Compound  Symmetry  Functional  Lowest optical phonon frequency at Γ (imaginary shown as negative) [cm⁻¹]
hexagonal Mg3Y3Ir2Au  P-62m, #189  MACE-MPA-0 (machine-learned potential)  73.58